## solid Li2(diglyme)(hfac)2(H2O), molecular crystal, space group P-1, 2 formula units per primitive cell, an ordered model of a disordered crystal
r²SCAN+rVV10//rev-vdW-DF2 results
remark: the same calculation in rev-vdW-DF2 missed its lab check on differences between like compounds
Δ_subH at 298 K: 192.2 kJ mol⁻¹